DFT results

1. PtPdNi4 (F-43m, No. 216), point defect H_i⁰, supercell size: 24 atoms: DFT (r2SCAN) largest atomic shift in the host crystal 0.100 Å
2. PtPd3Se8 (C2/m, No. 12), point defect Se_i⁰, supercell size: 36 atoms: r²SCAN+rVV10 largest atomic shift in the host crystal 2.322 Å